According to rev-vdW-DF2, orthorhombic TaNb2WTe8 [#44] has a formation enthalpy of -0.31 eV atom⁻¹.
At the DFT (PBEsol) level, rhombohedral Sn7S5Se2 [#166] shows a formation enthalpy of -0.45 eV atom⁻¹.
At the HSE06 hybrid DFT level, rhombohedral Al3PO7 [#160] shows a formation enthalpy of -2.98 eV atom⁻¹.
At the r2SCAN meta-GGA level, tetragonal Mg2GePbP4 [#82] shows a formation enthalpy of -0.30 eV atom⁻¹.
According to rev-vdW-DF2, tetragonal Na2Bi2O2SSe [#99] has a formation enthalpy of -1.04 eV atom⁻¹.
At the HSE06 hybrid DFT level, orthorhombic ordered Cd0.25Mg0.75S [#25] shows a formation enthalpy of -1.34 eV atom⁻¹.
According to rev-vdW-DF2, trigonal ZrMo2Se8 [#164] has a formation enthalpy of -0.25 eV atom⁻¹.
According to DFT (PBEsol), monoclinic Sr2MgO2I2 [#12] has a formation enthalpy of -2.34 eV atom⁻¹.